Calculated properties

Within r2SCAN+D3(BJ), a 2D form of trigonal Mg₂Al₂S₃Te₂ (space group P-3m1) (layer count 1) is found to have an electron affinity χ of 2.62 eV. The (11-20) surface of Sb4Te3 (space group R-3m) (8.6 Å film) was studied in r²SCAN, where its electron affinity χ equals 4.44 eV. A (010)-oriented slab of Li₂PbO₃ (thickness of about 14 Å, with substitution of the outermost Pb by Sn) was studied in HISS+SOC, where its electron affinity χ equals 4.39 eV. Within HSE06, the (0 0 1) orthorhombic KZrF₅ surface (space group Immm) (9.1 Å slab) is found to have an electron affinity χ of 2.76 eV.